Calculated properties

hydroxylated (1̄11) surface of monoclinic HfO₂ with 2.3 terminal and 2.3 bridging OH groups per nm², Hf atom (in Cl3Hf; bonded to 3 Cl, and to 3 O of the surface) of the adsorbed product of the step O-H* + HfCl4 → O-HfCl3* + HCl, coverage 0.76 per nm² by PBEsol ΔSCF on r²SCAN+rVV10 geometries (remark: not checked against measurements; the product may have lower forms; less sure for a transition metal in a compound) -> XPS chemical shift of Hf 4f7/2 vs. Hf bonded to 4 Cl in HfCl₄(g) -2.34 eV